[PW6B95-D3(BJ)//ωB97X-D3(BJ)] protolytic elimination of HCl from MoCl2I2 + HI to form MoClI3 in the gas phase (remark: the same calculation in ωB97M-V missed its lab check on activation energies; part of the path wasn't followed, so the barrier may be higher): activation enthalpy at 298 K (from separated reactants, triplet path) = 34.5 kJ/mol
[CCSD(T)//ωB97X-D3(BJ)] the gas-phase protolysis TaBr4Cl + HCl → TaBr3Cl2 + HBr (remark: the same calculation in ωB97M-V missed its lab check on activation energies; its basis overbinds saddles with such heavy atoms, so the barrier is probably too low): activation enthalpy at 298 K (from separated reactants, singlet path) = 13.8 kJ/mol
[r2SCAN-D4//ωB97X-D3(BJ)] gas-phase protolytic ligand exchange between WBr5 and (CH3)3CNH2 forming W((CH3)3CNH)Br4 and HBr (remark: the same calculation in ωB97M-V missed its lab check on activation energies; strong spin-orbit coupling is left out): activation enthalpy at 298 K (from separated reactants, doublet path) = 16.2 kJ/mol
[ωB97M-V//ωB97X-D3(BJ)] protolytic elimination of CH3OH from Ta(CH3O)5 + HCl to form Ta(CH3O)4Cl in the gas phase (remark: this method missed its lab check on activation energies): activation enthalpy at 298 K (from separated reactants, singlet path) = -27.7 kJ/mol
[ωB97M-V//ωB97X-D3(BJ)] gas-phase protolysis Pt(MeCp)(CH3)(OH)2 + H2O → Pt(MeCp)(OH)3 + CH4 (remark: this method missed its lab check on activation energies): activation enthalpy at 298 K (from separated reactants, singlet path) = 201.0 kJ/mol
[PBE0-D3(BJ)//ωB97X-D3(BJ)] protolytic elimination of HCl from AlHCl2 + H2 to form AlH2Cl in the gas phase (remark: the same calculation in ωB97M-V missed its lab check on activation energies; the saddle lies below the separated products): activation enthalpy at 298 K (from separated reactants, singlet path) = 122.9 kJ/mol
[r2SCAN-D4//ωB97X-D3(BJ)] gas-phase abstraction Pt(MeCp)(CH3)3 + O → Pt(MeCp)(CH2)(CH3)2 + OH (remark: the same calculation in ωB97M-V missed its lab check on activation energies; the saddle lies below the separated products): activation enthalpy at 298 K (from separated reactants, triplet path) = -47.5 kJ/mol
[CCSD(T)//ωB97X-D3(BJ)] protolytic elimination of HCl from Nb(NH2)Cl4 + NH3 to form Nb(NH2)2Cl3 in the gas phase (remark: the same calculation in ωB97M-V missed its lab check on activation energies; a lower saddle may exist; its basis overbinds saddles with such heavy atoms, so the barrier is probably too low): activation enthalpy at 298 K (from separated reactants, singlet path) = 49.1 kJ/mol
[PBE0-D3(BJ)//ωB97X-D3(BJ)] gas-phase abstraction Pt(MeCp)(CH3)3 + Br → Pt(cyclo[C(CH2)CHCHCHCH])(CH3)3 + HBr (remark: the same calculation in ωB97M-V missed its lab check on activation energies; the saddle lies below the separated products): activation enthalpy at 298 K (from separated reactants, doublet path) = -14.8 kJ/mol
[PW6B95-D3(BJ)//ωB97X-D3(BJ)] protolytic elimination of H2 from SiH2FN(CH3)2 + HF to form SiHF2N(CH3)2 in the gas phase (remark: the same calculation in ωB97M-V missed its lab check on activation energies): activation enthalpy at 298 K (from separated reactants, singlet path) = 94.7 kJ/mol
[PW6B95-D3(BJ)//ωB97X-D3(BJ)] protolytic elimination of HF from Pt(NH2)2F4 + NH3 to form Pt(NH2)3F3 in the gas phase (remark: the same calculation in ωB97M-V missed its lab check on activation energies; spin-contaminated; a species has a lower, rearranged form; part of the path wasn't followed, so the barrier may be higher): activation enthalpy at 298 K (from separated reactants, singlet path) = 63.8 kJ/mol
[PW6B95-D3(BJ)//ωB97X-D3(BJ)] vapor-phase protolysis RuOF4 + (CH3)3CNH2 -> RuO((CH3)3CNH)F3 + HF (remark: the same calculation in ωB97M-V missed its lab check on activation energies): activation enthalpy at 298 K (from separated reactants, singlet path) = -51.6 kJ/mol
[PBE0-D3(BJ)//ωB97X-D3(BJ)] protolytic elimination of HCl from NbCl5 + HBr to form NbBrCl4 in the gas phase (remark: the same calculation in ωB97M-V missed its lab check on activation energies): activation enthalpy at 298 K (from separated reactants, singlet path) = 7.9 kJ/mol
[CCSD(T)//ωB97X-D3(BJ)] protolytic elimination of H2 from SiH2Cl2 + CH3C(O)OH to form SiHCl2OC(CH3)(O) in the gas phase (remark: the same calculation in ωB97M-V missed its lab check on activation energies): activation enthalpy at 298 K (from separated reactants, singlet path) = 81.4 kJ/mol
[r2SCAN-D4//ωB97X-D3(BJ)] gas-phase silylation MoH2(EtCp)2 + SiH4 → MoH(EtCp)2(SiH3) + H2 (remark: not checked against measurements): activation enthalpy at 298 K (from separated reactants, singlet path) = 178.1 kJ/mol
[r2SCAN-D4//ωB97X-D3(BJ)] vapor-phase conversion of MoO2I2 and Al(C2H5)3 into MoO2(C2H5)I and Al(C2H5)2I by exchange of ligands (remark: not checked against measurements; the saddle lies below the separated products): activation enthalpy at 298 K (from separated reactants, singlet path) = -50.4 kJ/mol
[r2SCAN-D4//ωB97X-D3(BJ)] the gas-phase ligand exchange Al(CH3)2Cl + BBr3 → Al(CH3)BrCl + BBr2CH3 (remark: not checked against measurements): activation enthalpy at 298 K (from separated reactants, singlet path) = 7.7 kJ/mol
[r2SCAN-D4//ωB97X-D3(BJ)] protolytic elimination of CH4 from In(CH3O)2(CH3) + CH3OH to form In(CH3O)3 in the gas phase (remark: the same calculation in ωB97M-V missed its lab check on activation energies): activation enthalpy at 298 K (from separated reactants, singlet path) = 53.7 kJ/mol
[PBE0-D3(BJ)//ωB97X-D3(BJ)] protolytic elimination of CH4 from Si(CH3)4 + PH3 to form CH3Si(CH3)2PH2 in the gas phase (remark: the same calculation in ωB97M-V missed its lab check on activation energies): activation enthalpy at 298 K (from separated reactants, singlet path) = 262.9 kJ/mol
[r2SCAN-D4//ωB97X-D3(BJ)] oxidative addition Mo(CH2CHCHCH2)2(g) + Si2H6(g) → Mo(CH2CHCHCH2)2(SiH3)2(g) (remark: the same calculation in ωB97M-V missed its lab check on activation energies): activation enthalpy at 298 K (from separated reactants, triplet path) = 18.4 kJ/mol
[PBE0-D3(BJ)//ωB97X-D3(BJ)] gas-phase ligand exchange MoO2(acac)2 + SiH(CH3)3 → MoH(O)2(acac) + Si(CH3)3(OC(CH3)(CHC(CH3)(O))), acac: acetylacetonate (remark: not checked against measurements; part of the path wasn't followed, so the barrier may be higher): activation enthalpy at 298 K (from separated reactants, singlet path) = 127.0 kJ/mol
[PBE0-D3(BJ)//ωB97X-D3(BJ)] gas-phase abstraction Nb(N(CH3)2)5 + H → Nb(CH3NCH2)(N(CH3)2)4 + H2 (remark: the same calculation in ωB97M-V missed its lab check on activation energies): activation enthalpy at 298 K (from separated reactants, doublet path) = -5.5 kJ/mol
[PBE0-D3(BJ)//ωB97X-D3(BJ)] insertion CrO2Cl2(g) + SiF2(g) → CrO2(SiClF2)Cl(g) (remark: the same calculation in ωB97M-V missed its lab check on activation energies): activation enthalpy at 298 K (from separated reactants, singlet path) = 3.7 kJ/mol
[PBE0-D3(BJ)//ωB97X-D3(BJ)] gas-phase protolysis Ir(CH2CHCHCH2)Cp + N2H4 → Ir(CH2CHCHCH2)(NH2NH) + CpH (remark: the same calculation in ωB97M-V missed its lab check on activation energies; the saddle lies below the separated products): activation enthalpy at 298 K (from separated reactants, singlet path) = 122.7 kJ/mol
[PBE0-D3(BJ)//ωB97X-D3(BJ)] the gas-phase addition Mo((CH3)3CN)2(N(CH3)2)2 + SiH4 → Mo((CH3)3CNH)((CH3)3CN)(N(CH3)2)2(SiH3) (remark: not checked against measurements): activation enthalpy at 298 K (from separated reactants, singlet path) = 150.3 kJ/mol
[PBE0-D3(BJ)//ωB97X-D3(BJ)] the gas-phase protolysis Ti(CH3O)2Br2 + CH3OH → Ti(CH3O)3Br + HBr (remark: the same calculation in ωB97M-V missed its lab check on activation energies; the saddle lies below the separated products): activation enthalpy at 298 K (from separated reactants, singlet path) = -3.4 kJ/mol
[ωB97M-V//ωB97X-D3(BJ)] the gas-phase ligand exchange AlH2F + SiH4 → AlH3 + SiH3F (remark: not checked against measurements; the saddle lies below the separated products): activation enthalpy at 298 K (from separated reactants, singlet path) = 50.4 kJ/mol
[PW6B95-D3(BJ)//ωB97X-D3(BJ)] the gas-phase protolysis Al(C2H5)3 + HBr → Al(C2H5)2Br + C2H6 (remark: the same calculation in ωB97M-V missed its lab check on activation energies): activation enthalpy at 298 K (from separated reactants, singlet path) = -14.4 kJ/mol
[r2SCAN-D4//ωB97X-D3(BJ)] vapor-phase conversion of HfHF3 and SiH4 into HfH2F2 and SiH3F by exchange of ligands (remark: not checked against measurements; the saddle lies below the separated products): activation enthalpy at 298 K (from separated reactants, singlet path) = 90.2 kJ/mol
[ωB97M-V//ωB97X-D3(BJ)] protolytic elimination of HF from WOF4 + H2O2 to form WO(OOH)F3 in the gas phase (remark: this method missed its lab check on activation energies): activation enthalpy at 298 K (from separated reactants, singlet path) = 26.0 kJ/mol
[CCSD(T)//ωB97X-D3(BJ)] protolytic elimination of HBr from BBr(OCH3)2 + CH3OH to form B(OCH3)3 in the gas phase (remark: the same calculation in ωB97M-V missed its lab check on activation energies; its basis overbinds saddles with such heavy atoms, so the barrier is probably too low): activation enthalpy at 298 K (from separated reactants, singlet path) = 5.9 kJ/mol
[ωB97M-V//ωB97X-D3(BJ)] the gas-phase abstraction TaF5 + GeH3 → TaF4 + GeH3F (remark: this method missed its lab check on activation energies; the saddle lies below the separated products; strong spin-orbit coupling is left out): activation enthalpy at 298 K (from separated reactants, doublet path) = 36.1 kJ/mol